First-principles data

formula	space group	system	functional	result
TiSbSe4	-	ultrathin sheet	HISS	DOS within ~0.4 eV of EF 0.242 states/eV per atom
ThN (thorium nitride)	-	slab model of the (001) surface, thickness ≈ 13 Å, Ti substituted for the outermost Th	PBEsol	calculated bandgap energy 0.00 eV
MoNbZrN3	#164	neutral hydrogen interstitial (H_i), supercell of 48 atoms	r2SCAN	largest displacement magnitude among host-lattice atoms 0.040 Å
Bi2MgCaRb2	#115	neutral rubidium-on-calcium antisite (Rb_Ca), 24 atoms per supercell, pure elements as reference	PBEsol	formation energy 2.51 eV